Compound & Space group & Case & Method & Remark & Result \\
\hline
anatase TiO2 with 2 Al for Ti and 1 O vacancy in 8 formula units & - & lowest arrangement found, (001) film at -2% biaxial strain, space group P1, the ideal anatase cell's axes a ≤ b & r2SCAN+rVV10 & this method missed its lab check; the anatase cell is partly reconstructed; functionals give different forms of the anatase cell; r2SCAN+rVV10 missed a lab check of how strain shifts anatase's soft mode & frequency of the a-polarised soft phonon 289 cm-1; soft-mode wavenumber along b 76 cm-1; frequency of the soft mode polarized along c 359 cm-1; soft-mode share of the a-axis lattice permittivity 0.10; b-axis soft-mode contribution normalized to the b-axis ionic dielectric constant 0.09; soft-mode share of the c-axis lattice permittivity 0.15 \\
amorphous sp² network of BN & - & one H2 molecule & transition-state theory on rev-vdW-DF2 on r2SCAN+rVV10 geometries & not checked against measurements; the glass is a bond-switching model; for the intact gas, which may also react with the glass; uncertain by an order of magnitude or more; a real film may be far more permeable; in some cells the gas reacts beyond the saddle & 5-cell median of log₁₀ permeability at 25 °C in the dilute limit, with permeability in mol·m/(m²·s·Pa) -35.4; 5-cell median of log₁₀ permeability at 200 °C in the dilute limit, with permeability in mol·m/(m²·s·Pa) -27.2; 5-cell median of log₁₀ permeability at 400 °C in the dilute limit, with permeability in mol·m/(m²·s·Pa) -23.1 \\
hydroxylated monoclinic ZrO2(-111), with 4.5 bridging OH per nm² & - & reaction O-H* + Ru(tmm)(CO)3 → O-Ru(CO)3(tmm·H)* (Ru(tmm)(CO)3 = tricarbonyl(trimethylenemethane)ruthenium) at a full inhibitor layer of 3-hexyne (bound by hexyne + H* → C6H11*; 3.0 per nm²), 1.33 nm² cell & rev-vdW-DF2//r2SCAN+rVV10 & not checked against measurements & reaction energy to the adsorbed products, relative to the separated reactants 2.60 eV \\
amorphous In-Ga-Zn oxide (In:Ga:Zn = 2:1:3) & - & H atom (neighbours In at 1.93 Å (which has 5 O), In at 2.00 Å (5 O); nearest O at 2.54 and 2.59 Å) at an O vacancy holding one H (charge 0; as H on metal; the missing O was bonded to 3 In and 1 Zn; nearest metals In at 2.0 Å, In at 2.1 Å, Zn at 2.4 Å, Zn at 3.2 Å and Zn at 3.2 Å) & HSE06 on r2SCAN geometries & a learned potential made the glass; it may ionize in a larger cell; this form is never the stable one in HSE06 & spin-up minus spin-down s-electron count in the atomic PAW sphere 0.003 electrons \\
ZnInGaO$_{4}$ & R3m, no. 160 & arsenic atom occupying an indium lattice site, ordered host, defect charge +2, defect density 1E20/cm³, carrier scattering of phonons omitted, direction-averaged & r2SCAN + T-matrix and Boltzmann transport & this method missed its lab check on dopants that give free carriers; the defect's scattering is probably a little low; the real, disordered material conducts heat much less well & phonon thermal conductivity at room temperature with defect-induced force-constant changes but no mass difference 21.7 W/m-K \\
bixbyite In$_{2}$O$_{3}$ & - & complex formed by interstitial hydrogen and a native oxygen interstitial, charge 0, spin 1/2, about C1 symmetry, nucleus: In with 7 O at 2.16 to 2.39 Å and 1 H at 2.43 Å, 2.18 Å from the atom with the most spin & HSE06 hybrid DFT & this charge is never the stable one; the isotropic part lacks core polarization & A$_{iso}$(¹¹⁵In) -137 MHz; anisotropic ¹¹⁵In hyperfine interaction constant b (A∥ = a + 2b) 2.96 MHz \\
NH$_{2}$⁻ formation from Co(NH$_{2}$)$_{2}$ by gas-phase DEA with loss of neutral Co(NH$_{2}$) & - & - & ωB97M-V//ωB97X-D3(BJ) & not checked against measurements; spin-contaminated & 0 K thermochemical threshold energy 2.79 eV \\
fully H-covered Si(110) (one terminal H per top Si) & - & C atom (in C5H9O2; bonded to 3 H and C; one of 2 alike) of reacted acetylacetone (enol) (turned into C5H9O2 (with H from the slab, on Si)), adsorption density 0.80 nm⁻² & PBEsol ΔSCF on r2SCAN+rVV10 geometries & other products may be lower & E$_{B}$(C 1s) (adsorbate-free surface E$_{vac}$ = 0, calibrated to one experimental line) 289.48 eV \\
amorphous SiO$_{2}$ slab bearing 4.1 OH per square nanometer of surface & - & band of the O-H stretch of OH bonded to Si (one mode per cell) at the reacting site after the step O-H* + (O)2HfCl2* → (O)3HfCl* + HCl (earlier: HfCl4 binds at O-H and loses Cl as HCl, then the grafted group loses Cl as HCl to another O-H), supercell cross-section 1.5 nm² & rev-vdW-DF2 & one small patch, and a learned potential made the glass; the product may have lower forms & average length of the stretching bonds 0.970 Å \\
removal of one oxygen atom from an isolated GaOCl molecule to leave GaCl & - & - & B2GP-PLYP-D3(BJ)//ωB97X-D3(BJ) & not checked against measurements & bond dissociation energy at 0 K 3.14 eV \\
reaction cyclo[C(CH2CH3)CH2CHCHCHCH]* → PhEt* + H* on Mo(321) & - & PhEt: ethylbenzene & harmonic transition-state theory on optB88-vdW//rev-vdW-DF2 & the same calculation in rev-vdW-DF2 missed its lab check on barriers & log10(k$_{1}$/s⁻¹), forward step, T = 200 °C 11.4; log10(k$_{1}$/s⁻¹), forward step, T = 300 °C 11.8; log10(k$_{1}$/s⁻¹), forward step, T = 400 °C 12.1; log₁₀(k_−1/s⁻¹), reverse step, per site with θ = 1 for each reacting adsorbate, T = 300 °C 3.9 \\
ordinary bond between two As atoms in the near-interface region of Al$_{2}$O$_{3}$ on (001)-oriented, As-terminated In$_{0.5}$Ga$_{0.5}$As & - & 1.2 Å into the In0.5Ga0.5As from interface 1, the upper As-terminated (001) face of In0.5Ga0.5As against Al2O3, total charge +1, reaction: among the atoms of As-H-As, a step that breaks As-As and As-H and forms As-As, O-H and Al-O & HISS + transition-state theory with a kT/h prefactor & one path at one site in one model; a more direct path may be much lower; more than one step, with one saddle converged; the products have a lower arrangement; not checked against measurements & zero-point-corrected log10 of the reverse reaction rate in s⁻¹ at 125 °C 9.7; zero-point-corrected log10 of the reverse reaction rate in s⁻¹ at 400 °C 11.3 \\